Computed values

organosilicate glass (SiCOH) with CH2 as a quarter of its bridges (modelled as Si32C16O48H32), reaction Si-C + H2O → Si-OH + H-C of one molecule with one Si-C bond, at one 1.84 Å bond picked for a low transition state, with the attacked Si bonded to 2 O and 2 C, and the leaving C to 2 H and 2 Si at angles of 105°, 113° and 122° to the bond | r2SCAN+rVV10 (remark: this method missed its lab check on reaction energies; the glass is a bond-switching model) | energy of reaction from the separated gas molecule and glass, negative when energetically favored -0.64 eV